Computed values

[PBEsol] CaMgZn2Se4 in Amm2 (remark: doubtful: the cell and its end members may not have kept one structure): ΔE_mix vs. Cmmm MgZnSe2 and Cmmm CaZnSe2 = 12.48 meV per atom